First-principles data

Q: What does DFT-PBEsol give for the Ta2Mo5 (001) surface (space group I4/mmm) (11.1 Å thick film)?
A: The vacuum work function is 4.05 eV.

Q: What does DFT-PBEsol give for a neutral O vacancy (site 3 of 4) in MgZrNb2O8 (space group P2) (48-atom cell) (remark: doubtful: two programs disagree under PBEsol)?
A: The cell spin magnetic moment is 2 μB.

Q: What does PET-OMAD-S (machine-learned potential) give for Ba4In2TeSe7 (space group P1)?
A: The θD^el is 169.6 K.

Task: estimate the evGW0@r²SCAN result for K2P3 (space group Fddd).
Answer: calculated widest band gap in the vicinity of the Fermi level 2.445 eV and calculated gap between the highest occupied and lowest unoccupied levels 2.445 eV

Q: What does DFT (r2SCAN) give for the (010) surface of Ge2Si5C (space group Cm) (9.2 Å film)?
A: The average nearest-neighbour interatomic distance is 2.121 Å, the film thickness (nucleus to nucleus) is 8.592 Å and the separation of the closest pair of atoms is 1.779 Å.

Q: What does mBEEF give for a neutral Sr-on-La antisite (site 1 of 2) in SrLa2ZrO6 (space group R3) (70-atom cell)?
A: The cell spin magnetic moment is 0.999 μB and the maximum atom-resolved spin moment is 0.077 μB.

Q: What does hybrid DFT (HSE06) give for a (001) slab of NiCu3 (t_film ≈ 13 Å, surface ∥ parent {10-10}_hex, In replacing the outermost Cu)?
A: The vacuum work function is 4.21 eV.

Q: What does DFT (r2SCAN) give for a Fe_{Pb} center in tetragonal PbTiO3 (space group P4mm) (substitution level 1/8) (remark: doubtful)?
A: The cell spin magnetic moment is 4 μB and the maximum atom-resolved spin moment is 3.490 μB.

Task: estimate the vdW-DF3-opt2 result for the (100) surface of Ca2NbN3 (space group C2/c) (9.2 Å film) (remark: doubtful: it includes the strain energy of another functional's geometry).
Answer: γ_surf 1.40 J m⁻²

Task: estimate the PET-MAD-S 1.6 (machine-learned potential) result for Au substituting for Ag (6-fold site) in Ca3Ag8 (space group Im-3m) (1 in 32).
Answer: substitutional energy -0.59 eV

Q: What does DFT (r2SCAN) give for a La_{Sc} center (8-fold site) in Sc3Pd4Ag (space group R-3m) (substitution level 1/12)?
A: The electronic DOS in a window of about ±0.4 eV centered on the Fermi energy is 0.553 states/eV per atom.

Task: estimate the DFT (r2SCAN) result for the Rh3Pd (100) surface (space group I4/mmm) (7.6 Å thick film).
Answer: vacuum work function 5.13 eV